When BC* → B* + C* on the Ru(0001) surface is calculated with harmonic transition-state theory on rev-vdW-DF2 (remark: this method missed its lab check on barriers), the log10 k_fwd (s⁻¹) at 200 °C is 3.5, the log10 k_fwd (s⁻¹) at 300 °C is 5.2, the log10 k_fwd (s⁻¹) at 400 °C is 6.4 and the log10 k_b (s⁻¹ per site, unit coverages) at 300 °C is 3.8.
We ran harmonic transition-state theory on optB88-vdW//rev-vdW-DF2 on *CH3C + *O → *CH2C + *OH on Mo(110) (remark: the same calculation in rev-vdW-DF2 missed its lab check on barriers) and found that its log10 of the forward rate constant in s⁻¹ at 200 °C, per site at unit coverages is -4.2, its log10 of the forward rate constant in s⁻¹ at 300 °C, per site at unit coverages is -1.3, its log10 of the forward rate constant in s⁻¹ at 400 °C, per site at unit coverages is 0.7 and its log10 k_b (s⁻¹ per site, unit coverages) at 300 °C is 8.1.